Simulation summary

Task: estimate the DFT-r2SCAN result for the (110) surface of Co-Pt-Pd-Ni compound Co4Pt3Pd2Ni [P4/mmm, #123] (slab thickness = 3.8 Å).
Answer: specific surface energy 2.0 J/m^2

Q: What does r2SCAN+rVV10 give for La1 N1 Ni2 Sb1 (100) [Cmcm, #63] (slab thickness = 3.8 Å)?
A: The specific surface energy is 1.3 J/m^2.

Task: estimate the MACE-MPA-0 (machine-learned potential) result for the (010) surface of Ti3Pt2NiGe3 (titanium platinum nickel germanide) [Imm2, #44] (slab thickness = 12.3 Å).
Answer: specific surface energy 1.6 J/m^2

Task: estimate the PET-OMat-S (machine-learned potential) result for the (100) surface of Mo-Co-Ni compound MoCo2Ni [I-4m2, #119] (slab thickness = 3.5 Å).
Answer: specific surface energy 2.6 J/m^2

Q: What does DFT-r2SCAN give for the (100) surface of CoPt2Cu4 [Immm] (6.7 Å film)?
A: The specific surface energy is 1.9 J/m^2.

Q: What does DFT-PBEsol give for the (010) surface of Mg-La-Au-Sn compound Mg2La3Au3Sn [Amm2, #38] (slab thickness = 13.1 Å)?
A: The specific surface energy is 1.2 J/m^2.

Task: estimate the PET-MAD-S 1.6 (machine-learned potential) result for the (100) surface of Mg-Cu-Zn compound Mg6CuZn [I4/mmm, #139] (slab thickness = 8.8 Å).
Answer: specific surface energy 0.9 J/m^2

Task: estimate the rev-vdW-DF2 result for the (11-20) surface of Ba-Zn-Ga compound BaZnGa [P63/mmc, #194] (slab thickness = 4.4 Å) (remark: doubtful: it includes the strain energy of another functional's geometry).
Answer: specific surface energy 0.7 J/m^2

Q: What does DFT (LDA) give for the (101) surface of NiAlNO [P4/nmm] (6.3 Å film) (remark: doubtful: it includes the strain energy of another functional's geometry)?
A: The specific surface energy is 0.9 J/m^2.

Task: estimate the DFT-HSE06 result for the (100) surface of LaPtGe3 (lanthanum platinum germanide) [I4mm, #107] (slab thickness = 9.0 Å) (remark: doubtful: it includes the strain energy of another functional's geometry).
Answer: specific surface energy 0.8 J/m^2

Task: estimate the r2SCAN+rVV10 result for the (110) surface of Nb-Ru-Al compound NbRu2Al [P4/mmm, #123] (slab thickness = 4.4 Å) (remark: doubtful: it includes the strain energy of another functional's geometry).
Answer: specific surface energy 2.7 J/m^2

Q: What does DFT-HSE06 give for the (001) surface of Au12Ge (gold germanide) [Im-3, #204] (slab thickness = 11.5 Å) (remark: doubtful: it includes the strain energy of another functional's geometry)?
A: The specific surface energy is 0.9 J/m^2.

Q: What does AM05 give for the (10-10) surface of Y-Rh-Sn compound YRh2Sn [P63/mmc, #194] (slab thickness = 11.5 Å) (remark: doubtful: it includes the strain energy of another functional's geometry)?
A: The specific surface energy is 1.8 J/m^2.

Task: estimate the vdW-DF3-opt1 result for the (001) surface of CuBiO3 (copper bismuth oxide) [P21/c, #14] (slab thickness = 16.7 Å) (remark: doubtful: it includes the strain energy of another functional's geometry).
Answer: specific surface energy 0.5 J/m^2

Task: estimate the MACE-MPA-0 (machine-learned potential) result for the (100) surface of Mg2ZnN2 (magnesium zinc nitride) [C2/m, #12] (slab thickness = 13.9 Å).
Answer: specific surface energy 1.5 J/m^2

Task: estimate the DFT-r2SCAN result for Cu1 Ge1 O3 (010) [P21/c, #14] (slab thickness = 10.1 Å) (remark: doubtful: two programs disagree under PBEsol).
Answer: specific surface energy 1.3 J/m^2

Task: estimate the DFT-HSE06 result for the (110) surface of Rh-Al compound Rh4Al [I4/m, #87] (slab thickness = 8.4 Å) (remark: doubtful: it includes the strain energy of another functional's geometry).
Answer: specific surface energy 2.5 J/m^2

Task: estimate the r2SCAN+SOC result for the (001) surface of Sr-Ca-Rh compound SrCa3Rh [P-1, #2] (slab thickness = 21.1 Å).
Answer: specific surface energy 0.5 J/m^2

Q: What does DFT-r2SCAN give for the (100) surface of Fe-Cu-Al compound FeCuAl [P4/nmm, #129] (slab thickness = 5.8 Å)?
A: The specific surface energy is 2.0 J/m^2.

Q: What does PET-OMAD-S (machine-learned potential) give for the (100) surface of W-Mo compound W5Mo [C2/m, #12] (slab thickness = 4.7 Å)?
A: The specific surface energy is 4.2 J/m^2.

Task: estimate the DFT-PBEsol result for the (110) surface of GaInAs2 [Pmc21] (7.2 Å film).
Answer: specific surface energy 0.5 J/m^2

Q: What does MEAM (force field) give for the (001) surface of Mo [Pm-3n] (5.6 Å film)?
A: The specific surface energy is 2.9 J/m^2.
Experiment gives Mo (bcc, Im-3m) a mean surface energy of 2.2 J/m².

Q: What does SevenNet-0 (machine-learned potential) give for NiAs-type CoSb (11-20) [P63/mmc, #194] (slab thickness = 9.6 Å)?
A: The specific surface energy is 1.2 J/m^2.

Task: estimate the r2SCAN+D4 result for Cu1 Ga1 O3 S1 Sr2 (100) [P4/nmm, #129] (slab thickness = 7.7 Å) (remark: doubtful: it includes the strain energy of another functional's geometry).
Answer: specific surface energy 1.1 J/m^2